DFT results

α-quartz SiO2 in P3221, S on O's site next to S on O's site, charge +1, spin 1/2, about C2 symmetry, nucleus: O with 2 Si at 1.60 to 1.62 Å, 2.89 Å from the atom with the most spin, mean of 2 alike by HSE -> isotropic ¹⁷O hyperfine coupling a -9.64 MHz, axial ¹⁷O hyperfine coupling b (A∥ = a + 2b) -3.60 MHz, quadrupole coupling eQVzz/h of ¹⁷O -5.15 MHz, field-gradient asymmetry η 0.17, net spin on the atom (in its Voronoi cell) 0.022 electrons, net s spin on the atom (in its PAW sphere) 0.001 electrons
rutile SnO2 in P42/mnm, Al on Sn's site next to Al on Sn's site, charge 0, spin 1, about C1 symmetry, nucleus: O with 1 Al at 2.11 Å and 2 Sn at 2.23 to 2.26 Å, 2.78 Å from the atom with the most spin by DD-PBE0 on HSE06 geometries -> isotropic ¹⁷O hyperfine coupling a -27.0 MHz, axial ¹⁷O hyperfine coupling b (A∥ = a + 2b) -64.7 MHz, quadrupole coupling eQVzz/h of ¹⁷O -13.1 MHz, net spin on the atom (in its Voronoi cell) 0.898 electrons
m-HfO2, Ta_{Hf}-Al_{Hf} pair, charge +1, spin 1/2, about C1 symmetry, nucleus: O with 1 Al at 2.08 Å and 2 Hf at 2.28 to 2.31 Å, with the most spin by PBEsol on HSE06 geometries (remark: a lower, rearranged state exists) -> isotropic ¹⁷O hyperfine coupling a -24.3 MHz, axial ¹⁷O hyperfine coupling b (A∥ = a + 2b) -86.1 MHz, quadrupole coupling eQVzz/h of ¹⁷O -8.43 MHz, net spin on the atom (in its Voronoi cell) 0.594 electrons
HfZrO4 (hafnium zirconium oxide) in Pc, H_{i}-Ti_{Hf} pair, polar orthorhombic phase, Hf and Zr in alternate (001) planes, charge -2, spin 1/2, about C1 symmetry, nucleus: O with 1 Hf at 2.02 Å, 1 Ti at 2.12 Å and 1 Zr at 2.13 Å, 2.12 Å from the atom with the most spin by HSE -> isotropic ¹⁷O hyperfine coupling a 2.23 MHz, axial ¹⁷O hyperfine coupling b (A∥ = a + 2b) -2.10 MHz, quadrupole coupling eQVzz/h of ¹⁷O 1.69 MHz, field-gradient asymmetry η 0.61, net spin on the atom (in its Voronoi cell) 0.015 electrons, net p spin on the atom (in its PAW sphere) 0.002 electrons
hexagonal La2O3 in P-3m1, Zn_{La} defect, charge -2, spin 1/2, about Cs symmetry, nucleus: O with 1 Zn at 2.14 Å and 3 La at 2.40 to 2.43 Å, 2.14 Å from the atom with the most spin, mean of 3 alike by r2SCAN on HSE06 geometries (remark: this charge is never the stable one; in a test radical the isotropic part was over 25% off the all-electron value) -> isotropic ¹⁷O hyperfine coupling a -55.2 MHz, axial ¹⁷O hyperfine coupling b (A∥ = a + 2b) -6.03 MHz
rutile GeO2 in P42/mnm, Hg on Ge's site, charge +1, spin 1/2, about D2h symmetry, nucleus: O with 2 Ge at 1.87 to 1.94 Å and 1 Hg at 2.00 Å, 2.0 Å from the atom with the most spin, mean of 4 alike by r2SCAN on HSE06 geometries (remark: in a test radical the isotropic part was over 25% off the all-electron value) -> isotropic ¹⁷O hyperfine coupling a -16.2 MHz, axial ¹⁷O hyperfine coupling b (A∥ = a + 2b) -8.74 MHz
β-Ga2O3 in C2/m, Fe on Ga's site next to Zr on Ga's site, charge +1, spin 5/2, on the Ga site with 6 O at a mean 2.00 Å and the Ga site with 6 O at a mean 2.00 Å, about C1 symmetry, nucleus: O with 3 Ga at 1.87 to 2.09 Å and 1 Fe at 2.05 Å, 2.05 Å from the atom with the most spin by DD-PBE0 on HSE06 geometries -> isotropic ¹⁷O hyperfine coupling a -10.7 MHz, axial ¹⁷O hyperfine coupling b (A∥ = a + 2b) -2.90 MHz, quadrupole coupling eQVzz/h of ¹⁷O -2.54 MHz, net spin on the atom (in its Voronoi cell) 0.090 electrons
MgO (magnesium oxide), Cu_{Mg} defect, charge 0, spin 1/2, about D4h symmetry, nucleus: O with 5 Mg at 2.06 to 2.10 Å and 1 Cu at 2.16 Å, 2.16 Å from the atom with the most spin, mean of 4 alike by PBEsol on HSE06 geometries -> isotropic ¹⁷O hyperfine coupling a -8.47 MHz, axial ¹⁷O hyperfine coupling b (A∥ = a + 2b) -6.27 MHz, quadrupole coupling eQVzz/h of ¹⁷O -1.28 MHz, net spin on the atom (in its Voronoi cell) 0.034 electrons
alpha-Al2O3 in R-3c, vanadium (V, which isn't a vacancy) on Al's site, charge +1, spin 1/2, about C1 symmetry, nucleus: O with 3 Al at 1.87 to 2.00 Å and 1 V at 1.91 Å, 1.91 Å from the atom with the most spin by r2SCAN on HSE06 geometries (remark: in a test radical the isotropic part was over 25% off the all-electron value) -> isotropic ¹⁷O hyperfine coupling a -1.95 MHz, axial ¹⁷O hyperfine coupling b (A∥ = a + 2b) -6.14 MHz
monoclinic O2Zr in P2_1/c, S_{O} defect, charge +1, spin 1/2, on the O site with 3 Zr at a mean 2.09 Å, about C1 symmetry, nucleus: O with 4 Zr at 2.14 to 2.33 Å, 2.95 Å from the atom with the most spin by HSE (remark: this charge is never the stable one) -> isotropic ¹⁷O hyperfine coupling a -6.10 MHz, axial ¹⁷O hyperfine coupling b (A∥ = a + 2b) -2.20 MHz, quadrupole coupling eQVzz/h of ¹⁷O -0.82 MHz, field-gradient asymmetry η 0.89, net spin on the atom (in its Voronoi cell) 0.013 electrons, net s spin on the atom (in its PAW sphere) 0.001 electrons
zircon-type HfO4Si, Fe_{Hf} defect, charge -1, spin 5/2, about D2d symmetry, nucleus: O with 1 Si at 1.62 Å, 1 Fe at 2.07 Å and 1 Hf at 2.23 Å, 2.07 Å from the atom with the most spin, mean of 4 alike by PBEsol on HSE06 geometries -> isotropic ¹⁷O hyperfine coupling a -15.2 MHz, axial ¹⁷O hyperfine coupling b (A∥ = a + 2b) -2.23 MHz, net spin on the atom (in its Voronoi cell) 0.101 electrons
ZnO (zinc oxide), N_{O}-Ag_{Zn} pair, charge +1, spin 1/2, about Cs symmetry, nucleus: O with 1 N at 1.27 Å and 2 Zn at 2.10 Å, 1.27 Å from the atom with the most spin by DD-PBE0 on HSE06 geometries (remark: this charge is never the stable one; the ground state is unsure) -> isotropic ¹⁷O hyperfine coupling a -36.4 MHz, axial ¹⁷O hyperfine coupling b (A∥ = a + 2b) 35.5 MHz, quadrupole coupling eQVzz/h of ¹⁷O -8.52 MHz, net spin on the atom (in its Voronoi cell) 0.367 electrons
cubic Y2O3 in Ia-3, Al on Y's site next to a vacancy of O, charge +1, spin 1/2, on the Y site with 6 O at a mean 2.28 Å, about C1 symmetry, nucleus: O with 4 Y at 2.20 to 2.36 Å, 6.09 Å from the atom with the most spin by HSE -> isotropic ¹⁷O hyperfine coupling a -10.2 MHz, axial ¹⁷O hyperfine coupling b (A∥ = a + 2b) -1.41 MHz, quadrupole coupling eQVzz/h of ¹⁷O -0.76 MHz, field-gradient asymmetry η 0.36, net spin on the atom (in its Voronoi cell) 0.010 electrons, net s spin on the atom (in its PAW sphere) 0.001 electrons
c-In2O3, Zn_{In}-Si_{In} pair, charge +1, spin 1/2, on the In site with 6 O at a mean 2.19 Å and the In site with 6 O at a mean 2.19 Å, about C1 symmetry, nucleus: O with 1 Si at 1.65 Å and 1 In at 2.33 Å, 2.23 Å from the atom with the most spin by HSE (remark: a lower, rearranged state exists) -> isotropic ¹⁷O hyperfine coupling a -48.4 MHz, axial ¹⁷O hyperfine coupling b (A∥ = a + 2b) -68.6 MHz, quadrupole coupling eQVzz/h of ¹⁷O 6.98 MHz, field-gradient asymmetry η 0.60, net spin on the atom (in its Voronoi cell) 0.415 electrons, net s spin on the atom (in its PAW sphere) 0.009 electrons